Compound & Symmetry & Case & Functional & Remark & Net spin on the atom (in its Voronoi cell) [electrons] \\
\hline
monoclinic HfO2 & P21/c & sulfur replacing oxygen next to scandium replacing hafnium, charge 0, spin 1/2, on the O site with 3 Hf at a mean 2.08 Å, about C1 symmetry, nucleus: Sc with 6 O at 2.06 to 2.39 Å and 1 S at 2.41 Å, part of the defect, 2.41 Å from the atom with the most spin & PBEsol on HSE06 geometries & this charge is never the stable one & 0.021 \\